Calculated properties

Formula  Symmetry  Theory  Remark  Energy relative to the I4/mcm structure [meV/atom]
cubic HfSrO3  -  MACE-MPA-0 (machine-learned potential)  -  28.39
orthorhombic perovskite TiMgO3  Pnma, No. 62  rigid-ion Morse (force field)  -  -121.7
AlLaO3  P63/mmc, No. 194  DFT-PBE  -  218.0
TlSe  Fm-3m, No. 225  PET-OMAD-S (machine-learned potential)  -  -7.89
AlScO3  Imma, No. 74  DFT (LDA)  doubtful: it includes the strain energy of another functional's geometry  -107.8
NaCl-type InSe  -  PET-MAD-S 1.6 (machine-learned potential)  -  5.09